At the r2SCAN level, BaNbP2O8 (C2/m, #12) shows a unit cell dimension a of 8.418 angstrom, a b-axis length of 5.320 angstrom, a c lattice constant of 7.859 angstrom, a calculated density of 3.979 g/cm3, an average nearest-neighbor distance of 1.673 angstrom and a lattice parameter β (conventional cell) of 94.72 deg. According to rVV10, vanadium(V) fluoride (P4/n, #85) (remark: doubtful: two programs disagree under rVV10) has a min. optical phonon freq. at Γ (imag. as negative) of 52.28 cm^-1. At the AM05 level, ZrZnGa (C2/m, #12) (on the lattice of ZrAuGa) shows a mean density of states in a window of roughly ±0.2 eV centred on E_F of 0.379 states/eV per atom. At the r2SCAN level, NbW4Mo (C2/m, #12) (at 2 GPa) shows a longest center-to-vertex distance in the Nb coordination polyhedron of 2.766 angstrom and a relative volume change of -0.685 %. According to LAK, MgZr2N (R-3m, #166) has a calculated band gap of 0.00 eV. According to HSE06, Ba2PtCu (Amm2, #38) has a mean density of states in a window of roughly ±0.2 eV centred on E_F of 0.564 states/eV per atom and a mean Fermi velocity ⟨v_F⟩ of 4.810 10⁵ m/s. At the r2SCAN+rVV10 level, Zr2Pt2AlSb (I-42d, #122) shows a heat of formation of -1.15 eV per atom. According to SevenNet-l3i5 (machine-learned potential), CaSn2O5 (C2/c, #15) has a min. optical phonon freq. at Γ (imag. as negative) of -59.51 cm^-1. According to PBEsol, TaNbPt2 (C2/m, #12) has a mean atomic volume of 15.9 A^3/atom. At the PBEsol+SOC level, LuMo5 (P4/mmm, #123) shows a calculated band gap of 0.00 eV. At the r2SCAN level, BAl2N3 (Cc, #9) shows a min. optical phonon freq. at Γ (imag. as negative) of 258.4 cm^-1, a mean high-frequency relative permittivity of 4.482 and a zero-frequency electronic refractive index (directional average) of 2.117. According to BEEF-vdW, TiRhCuGa (F-43m, #216) (on the lattice of TiRhCuSn) has a mean density of states in a window of roughly ±0.2 eV centred on E_F of 0.925 states/eV per atom, a mean Fermi velocity ⟨v_F⟩ of 2.548 10⁵ m/s and a max. atomic spin moment m_s of 0.000 Bohr magnetons. According to WC, Ga4Sn2TeS (I-4, #82) (remark: doubtful: it includes the strain energy of another functional's geometry) has a heat of formation of -0.16 eV per atom. According to LDA, Ge2N2O (I4/mmm, #139) has a heat of formation of -0.54 eV per atom. According to PET-OMAD-S (machine-learned potential), cubic NiP2 (Pa-3) has an arithmetic mean of the Voigt and Reuss shear moduli of 83.81 GPa, an isotropic Young's modulus in the Voigt–Reuss–Hill (VRH) scheme of 215.1 GPa, a C11 of 315.8 GPa, a C12 of 90.01 GPa, a C44 of 68.56 GPa and a Poisson's ratio from the Hill-averaged bulk and shear moduli of 0.283. At the r2SCAN level, SrIn2SnO6 (R3) (on the lattice of CaIn2SnO6) shows a min. optical phonon freq. at Γ (imag. as negative) of 123.7 cm^-1, a mean high-frequency relative permittivity of 4.006, a zero-frequency electronic refractive index (directional average) of 2.002 and a birefringence (n_e − n_o) of -0.044. At the LDA level, Ga2Al2PAs3 (Amm2, #38) shows a mean atomic volume of 21.6 A^3/atom. According to PBEsol, In2PbI3Cl3 (P1, #1) has an arithmetic mean of the Voigt and Reuss shear moduli of 3.53 GPa, an isotropic Young's modulus in the Voigt–Reuss–Hill (VRH) scheme of 9.42 GPa, a largest normal-mode wavenumber at the simulation cell's Brillouin-zone center of 240.6 cm^-1, an In2PbI6–In2PbCl6 mixing energy (R3 endmembers as reference) of 21.09 meV/atom, a Poisson's ratio from the Hill-averaged bulk and shear moduli of 0.335 and a longitudinal wave speed c_L in a polycrystal of 1.698 km/s. According to r2SCAN, BaIn2 (Imma, #74) (-1.5% biaxial strain in the (001) plane) (remark: without LO-TO splitting) has a maximum zone-center phonon frequency (no LO-TO splitting) of 142 cm^-1. According to PET-OMat-S (machine-learned potential), Ca2InGaN2 (P4mm) (at 6 GPa) (remark: without LO-TO splitting) has a maximum zone-center phonon frequency (no LO-TO splitting) of 697 cm^-1. According to PBEsol, Ag3NbSe2Te2 (Cmm2, #35) has a compression modulus of 25 GPa. According to DD-RSH-CAM, NaICl2 (C2/c, #15) has a calculated band gap of 4.16 eV. At the r2SCAN level, Al2SSe2 (I41md) (remark: without LO-TO splitting) shows a maximum zone-center phonon frequency (no LO-TO splitting) of 504 cm^-1. At the PBEsol level, ReSSe (F-43m, #216) shows a heat of formation of -0.55 eV per atom. According to r2SCAN, W5VN6 (P-6m2, #187) has a mean atomic volume of 9.9 A^3/atom. At the PBEsol level, MnOsAl (P4/nmm) (-2% uniaxial strain along [100]) shows a mean atomic volume of 12.6 A^3/atom. At the r2SCAN level, Ag10PtAu (Fmmm, #69) (-1.5% biaxial strain in the (100) plane) shows a min. optical phonon freq. at Γ (imag. as negative) of 45.89 cm^-1. At the r2SCAN level, ZrNbSb (I4/mmm, #139) shows a mean atomic volume of 21.2 A^3/atom. At the PBEsol level, Cs3RbLi2P2 (Pm) (-1.5% uniaxial strain along [100]) shows an elastic strain energy of 0.203 meV/atom and a longitudinal stress in uniaxial tension (+) or compression (−) of -0.132 GPa. According to r2SCAN, LaAuSb2 (P4/nmm, #129) (on the lattice of LaCoSb2) has an average nearest-neighbor distance of 3.003 angstrom and an average of the 4 shortest interatomic distances from the Au site of 2.827 angstrom. According to PBEsol, ZnIn3PTe3Se (P1) has a largest normal-mode wavenumber at the simulation cell's Brillouin-zone center of 319.6 cm^-1 and a ZnIn3PTe4–ZnIn3PSe4 mixing energy (P1 endmembers as reference) of 3.957 meV/atom. At the r2SCAN level, Zr3Bi (P6_3/mmc, #194) shows a calculated density of 8.720 g/cm3, an average nearest-neighbor distance of 3.132 angstrom, a unit cell dimension a of 6.345 angstrom, a c lattice constant of 5.273 angstrom and an average of the 12 shortest interatomic distances from the Bi site of 3.200 angstrom.